{"formula": "Co3PdNi", "sg": "R3m", "xc": "DFT-PBEsol", "total magnetic moment per atom [μ_B/atom]": 1.21}
{"formula": "FeRh4ZnSn2", "sg": "P4/mmm", "xc": "DFT-PBEsol", "total magnetic moment per atom [μ_B/atom]": 0.49}
{"formula": "GeCr2VS6", "sg": "R3", "xc": "BEEF-vdW", "total magnetic moment per atom [μ_B/atom]": 0.73}
{"formula": "V2SnPtS7Te", "sg": "Cm", "xc": "DFT-r2SCAN", "total magnetic moment per atom [μ_B/atom]": 0.20}
{"formula": "LaMnO3 (lanthanum manganese oxide)", "sg": "R-3c", "xc": "DFT-r2SCAN", "total magnetic moment per atom [μ_B/atom]": 0.80}
{"formula": "Pu4AsP3", "sg": "Pm-3m", "xc": "DFT-HSE06", "total magnetic moment per atom [μ_B/atom]": 2.49}
{"formula": "MnFe2Ni", "sg": "P3m1", "case": "(11-20) surface, 6.1 Å film", "xc": "DFT-HSE06", "total magnetic moment per atom [μ_B/atom]": 2.76}
{"formula": "NpO2 (neptunium(IV) oxide)", "sg": "Fm-3m", "case": "(110) face, 7.5 Å film", "xc": "DFT-r2SCAN", "total magnetic moment per atom [μ_B/atom]": 1.00}
{"formula": "CrIrCo2", "sg": "Cmcm", "case": "(001) face, 4.0 Å film", "xc": "DFT-PBEsol", "remark": "doubtful", "total magnetic moment per atom [μ_B/atom]": 0.37}
{"formula": "K2OsRuO6", "sg": "R-3m", "xc": "GAM", "total magnetic moment per atom [μ_B/atom]": 0.00}
{"formula": "Fe5PtPdNi3", "sg": "Amm2", "case": "(010) face, 5.4 Å film", "xc": "DFT-r2SCAN", "total magnetic moment per atom [μ_B/atom]": 1.82}
{"formula": "Co5Pt3Ge4", "sg": "Pm", "xc": "SOGGA", "total magnetic moment per atom [μ_B/atom]": 0.38}
{"formula": "La2MnReIn10", "sg": "I4/mmm", "xc": "DFT (LDA)", "total magnetic moment per atom [μ_B/atom]": 0.20}
{"formula": "MnRuCoSn", "sg": "F-43m", "xc": "PBEsol+SOC", "total magnetic moment per atom [μ_B/atom]": 1.02}
{"formula": "CoPt", "sg": "R3m", "case": "(11-20) face, 4.0 Å film", "xc": "BEEF-vdW", "total magnetic moment per atom [μ_B/atom]": 1.20}
{"formula": "RhAg2F8", "sg": "C2/m", "case": "(001) face, 8.7 Å film", "xc": "DFT (LDA)", "total magnetic moment per atom [μ_B/atom]": 0.13}